Computed values

Q: What does PBE give for the (110) zinc blende boron arsenide surface (t$_{film}$ = 6.8 Å)?
A: The conduction band minimum below the vacuum level is 4.57 eV.

Task: estimate the r2SCAN result for neutral antisite S on the Pt sublattice (SPt) in a sheet of platinum disulfide (in-plane strain ε$_{xx}$ = ε$_{yy}$ = +2%, 36 atoms per cell).
Answer: conduction band minimum below the vacuum level 4.84 eV

Q: What does r2SCAN+rVV10 give for a neutral Zr vacancy in a sheet of ZrPI (36-atom cell) (remark: doubtful)?
A: The conduction band minimum below the vacuum level is 5.07 eV.

Task: estimate the r2SCAN result for the (11$\bar{2}$0) trigonal Pb2 S1 Se1 surface (P3m1) (t$_{film}$ = 5.0 Å).
Answer: conduction band minimum below the vacuum level 2.65 eV

Q: What does LDA give for the (100) alpha-cristobalite-like carbon dioxide surface (P4$_1$2$_1$2) (t$_{film}$ = 9.9 Å)?
A: The conduction band minimum below the vacuum level is 4.12 eV.

Q: What does PBE give for the (10-10) surface of wurtzite ZnS (P63mc) (16.4 Å film)?
A: The conduction band minimum below the vacuum level is 3.67 eV.
Experimentally, ZnS (phase not stated) has an electron affinity of 3.82 eV (300 K).

Task: estimate the LAK result for the (110) tetragonal Ca1 Sr1 Te2 surface (P4/mmm) (t$_{film}$ = 12.9 Å).
Answer: conduction band minimum below the vacuum level 2.48 eV

Q: What does HSE06@PBE give for the (100) orthorhombic Al4 As5 Ga1 surface (Imm2) (t$_{film}$ = 4.0 Å)?
A: The conduction band minimum below the vacuum level is 3.45 eV.

Q: What does r2SCAN give for the (101) tetragonal germanium surface (I4/mmm) (hydrogen-terminated film, 10.3 Å thick)?
A: The conduction band minimum below the vacuum level is 3.68 eV.

Task: estimate the PBEsol result for a two-dimensional (2D) nanosheet of Ge5 S7 Se3 (remark: doubtful).
Answer: conduction band minimum below the vacuum level 5.74 eV

Task: estimate the r2SCAN result for the (11$\bar{2}$0) trigonal Al3 N4 Sc1 surface (P3m1) (t$_{film}$ = 6.4 Å).
Answer: conduction band minimum below the vacuum level 2.18 eV

Q: What does SCAN give for a two-dimensional (2D) nanosheet of hexagonal boron nitride (P$\bar{6}$m2) (3-layer stack)?
A: The conduction band minimum below the vacuum level is 1.13 eV.
In experiments on BN (cubic, F-43m), the electron affinity is -0.3 eV.

Task: estimate the HSE06 result for a neutral S vacancy (VS) (3-fold site) in a sheet of Cd2 P1 S6 Sb1 (supercell of 30 atoms) (remark: doubtful).
Answer: conduction band minimum below the vacuum level 4.06 eV

Q: What does r2SCAN+D3(BJ) give for a two-dimensional (2D) nanosheet of triclinic S2 Se4 Sn3 (P$\bar{1}$) (1 ML)?
A: The conduction band minimum below the vacuum level is 5.17 eV.

Task: estimate the PBE result for the (11-20) surface of Hg3S2Te (P3m1) (8.8 Å film).
Answer: conduction band minimum below the vacuum level 4.60 eV

Q: What does LDA give for the (001) surface of high-temperature clinoenstatite (MgSiO3) (C2/c) (9.8 Å film)?
A: The conduction band minimum below the vacuum level is 3.36 eV.